First-principles data

At the GGA-PBE level, the (001) surface of rock-salt HfN (4.5 Å film) shows an average nearest-neighbor distance of 2.237 Å, a slab thickness between the outermost nuclei of 2.353 Å and a shortest nearest-neighbor distance of 2.237 Å.
At the B3LYP level, Al6As3SbP2 in Cm, monoclinic shows a calculated band gap Eg of 2.52 eV.